Ra2BaPoO6 in R-3 / HSE06 hybrid DFT / calculated least direct gap 3.71 eV / density 8.02 g/cm³